{"compound": "SrO4Br2", "space_group": "Ccce", "method": "rVV10", "formation energy per atom [eV atom⁻¹]": -1.0}
{"compound": "FeAuNi", "space_group": "I4mm", "method": "BLYP", "formation energy per atom [eV atom⁻¹]": 0.1}